Task: estimate the r2SCAN result for an In atom (bonded to 5 O and 1 H; to 6 O without the defect; 2.12 Å from the defect) at an O vacancy holding two H (charge +2; as one H on metal and a hydroxyl; the missing O was bonded to 2 In, 1 Ga and 1 Zn; nearest metals Ga at 1.9 Å, In at 2.2 Å, In at 2.6 Å, Zn at 2.6 Å and Zn at 3.5 Å) in low-density amorphous InGaZnO4 (4.75 g/cm³) (remark: such values missed their lab check, which had only other elements; a learned potential made the glass).
Answer: C_Q(¹¹⁵In) 336 MHz and electric field gradient asymmetry parameter 0.61